{"compound": "rhombohedral Ti2VWMn4", "space_group": "R-3m", "method": "DFT (LDA)", "DOS within ~0.2 eV of EF [states/eV per atom]": 0.640, "largest on-site spin moment [μ_B]": 0.000}
{"compound": "PtSeTe", "space_group": "P3m1", "system": "+1.2% uniaxial strain along [11-20]", "method": "DFT-PBE", "DOS within ~0.2 eV of EF [states/eV per atom]": 0.314, "strain-induced change in total energy [meV/atom]": 1.156, "longitudinal stress in uniaxial tension (+) or compression (−) [GPa]": 1.264}